Calculated properties

## MgAg2SiTe4 (space group I-42m), uniaxial strain ∥ [110]: -0.5%
r2SCAN meta-GGA results
mean electron mass: 0.15 electron masses

## Cs4MgCdSn2 (space group C2/m)
r2SCAN meta-GGA results
mean electron mass: 0.48 electron masses

## tetragonal AGS, +0.8% equibiaxial strain in (110)
HSE06 hybrid DFT results
mean electron mass: 0.19 electron masses

## MgAu2SiSe4 (space group I-42m)
mBEEF results
mean electron mass: 0.06 electron masses